We ran PBEsol on a MnCo8(001) slab in I4/mmm, #139 (5.2 Å film) and found that its DOS near EF (about ±0.2 eV) is 1.325 states/eV per atom, its near-EF spin polarization is -65.82 % and its highest spin moment of any atom is 3.611 μB.